Computed values

formula  space group  theory  result
C₁₀H₁₀CoI  Cmcm  r2SCAN+rVV10  gap slope with pressure -10.5 meV/GPa; calculated gap slope with log volume 0.11 eV; calculated least direct gap slope with log volume 0.11 eV; hydrostatic bulk modulus 11.0 GPa
WCaLiF₈  I4̄  r2SCAN+U  electron mass (in the ab plane) 3.9 m_e
C₂H₅Cd₂N₅O₈S₂  P1̄  r2SCAN+rVV10  energy above hull 81 meV/atom; cohesive energy 4.33 eV/atom; density 3.45 g/cm³
Zn₂Ca₃Si₄  C2/m  r2SCAN  formation energy -0.51 eV/atom
GaAg₂BaF₈  P1̄  r2SCAN  volume 15.0 Å³/atom
Al₅Pt₃Si  C2/c  r2SCAN  unscreened plasma energy of free electrons 5.88 eV; least unscreened plasma energy over polarisations 5.66 eV; lowest plasmon 17.86 eV; plasmonic quality −ε1/ε2 at 633 nm 3.0; sunlight absorbed by an opaque piece 22 %; daylight through a 10 nm film 58 %
CuPtPdTa  I4̄m2  r2SCAN  wavelength (dip in reflectance) 650 nm; reflectance (dip in reflectance) 49 %
CuNdSb₂  P4/nmm  r2SCAN  reflectance (450 nm) 47 %; reflectance (550 nm) 47 %; reflectance (633 nm) 49 %; reflectance (650 nm) 49 %